Simulation summary

formula & symmetry & system & functional & remark & result \\
\hline
TiSi$_3$C$_4$ & P3m1, #156 & - & SevenNet-0 (machine-learned potential) & - & average volume per atom 11 Å3/atom \\
NbTiSiGe & Pmmm & on the lattice of ZrTiSiGe & PBEsol & doubtful & average electron speed at the Fermi level 4.211 10⁵ m/s \\